Calculations on an I atom (bonded to Hf, and to 2 Co of the surface; one of 3 alike) of intact adsorbed HfI4 on bare Co(0001) (coverage 1.19 per nm²) with r²SCAN on r²SCAN+rVV10 geometries yield a ground-state Bader charge of I of -0.47 e, a Bader charge of I with the core hole (hole charge included) of -0.04 e and an extra electrons in the adsorbate's Bader volumes with the core hole relative to the ground state (overestimate of charge transfer) of 0.74.